Computed values

ion-pair production in the gas phase (e + Te(NH2)2 → Te(NH2)⁺ + NH2⁻ + e); B2GP-PLYP-D3(BJ)//ωB97X-D3(BJ) (remark: not checked against measurements; a ground state's spin is unsure); thermochemical threshold E_th(0 K): 9.69 eV
amorphous WO3 with 4.1 OH per nm² (a model of tungsten's native oxide), reaction O-H* + MoCl5 → O-MoCl4* + HCl at a full inhibitor layer of (dimethylamino)trimethylsilane (bound by SiMe3(NMe2) + H* → SiC3H9* + C2H7N; 2.7 per nm²), 1.46 nm² cell, gas at 10 Pa; transition-state theory on rev-vdW-DF2//r²SCAN+rVV10 (remark: not checked against measurements; from a constrained structure, not a true saddle; may be too low, as electrons probably enter the slab's coarsely sampled conduction band; one patch of a glass that a learned potential made; the true top may be higher; with estimated vibrations); log10 of the rate constant from the adsorbed state in s⁻¹ at 400 °C: -5.6
the Σ43 (335)[1-10] symmetric tilt grain boundary in bcc Mo; r2SCAN (remark: this method missed its lab check); γ_GB: 1.64 J m⁻²; V_exc per unit area: 0.12 Å
SiH3N(CH3)2 adsorbate on Mo5Si3(110), Si-terminated; rev-vdW-DF2 (remark: some starts fell apart, so it may be short-lived); adsorption zero-point energy difference, adsorbed minus free state: -0.01 eV; q_Bader(ads): -0.27 e; adsorbate-induced work function change, one adsorbate per 1.01 nm²: -0.55 eV; ω_max of the adsorbate (harmonic): 3007 1/cm
He–Re pair (neutral atoms, isolated), lowest electronic state found; scalar-relativistic r²SCAN; excitation energy from the lowest to the next electron configuration found at 0.4 Å: 0.16 eV; excitation energy from the lowest to the next electron configuration found at 0.45 Å: 0.09 eV; excitation energy from the lowest to the next electron configuration found at 0.5 Å: 0.10 eV; excitation energy from the lowest to the next electron configuration found at 0.6 Å: 0.44 eV; excitation energy from the lowest to the next electron configuration found at 0.7 Å: 0.47 eV; excitation energy from the lowest to the next electron configuration found at 0.8 Å: 0.32 eV
amorphous Si3N4 with 4.3 NH2 and 4.3 NH per nm², carrying the product of Mo(C6H6)2 → Mo(C6H6)* + C6H6, reaction Mo(C6H6)* + H2 → MoH(C6H6)* + H* (with that H on an atom that held the fragment, with further changes of bonds), 1.16 nm² cell; ωB97M-V//r²SCAN+rVV10 (remark: not checked against measurements; a lower path may exist; includes a rearrangement of the surface; its edge-sharing tetrahedra may be unusually reactive; one patch of a glass that a learned potential made; the adsorbed molecule has a nearly broken bond; the precursor's own reaction is doubtful; the slab has a lower form); energy barrier with respect to the adsorbed state: 1.80 eV
gas-phase bond fission of IrCl(NH2) yielding Ir(NH2) + Cl; PBE0-D3(BJ)//ωB97X-D3(BJ) (remark: not checked against measurements; a ground state's spin is unsure); D_0: 3.92 eV
dissociation of adsorbed NH2NH into adsorbed NHNH and H on Ni(111); r²SCAN+rVV10//rev-vdW-DF2 (remark: not checked against measurements); reaction energy E_rxn, non-interacting separate adsorbates: 0.14 eV
one adsorbed Cu atom at a step along the close-packed direction of Cu(100) with an alternating Cu–Bi edge; r²SCAN+rVV10 (remark: the adatom is metastable, as it's lower once it enters or rearranges the surface; the added element's arrangement is assumed); step attachment energy at the ascending step edge, relative to the terrace (negative if bound to the step): -0.363 eV
oxygen vacancy in amorphous In–Ga–Zn–O (In:Ga:Zn = 3:1:1), 168-atom sample no. 6, Fermi level at the conduction band minimum, against ½O2; r2SCAN (remark: a learned potential made the glass; not checked against measurements); minimum formation energy among the sites for charge +2: 1.55 eV; minimum formation energy among the sites for charge 0: 2.39 eV
gaseous CdO, name: cadmium monoxide; ωB97M-V//ωB97X-D3(BJ); O 2p character of the excess-electron orbital in the relaxed anion: 94 %; weight of the relaxed anion's excess-electron orbital outside the span of the occupied free-atom shells: 5 %; excess-electron orbital RMS radius (optimised anion): 1.1 Å
missing oxygen atom in an amorphous InGaZnO4 network quenched at 3 K/ps, 168-atom sample no. 2, Fermi level at the conduction band minimum, against ½O2; DD-PBE0 (remark: a learned potential made the glass; not checked against measurements; corrected for the glass's own relaxation); E_f + E_m (lowest formation energy, long-range migration barrier), q = +2: 4.78 eV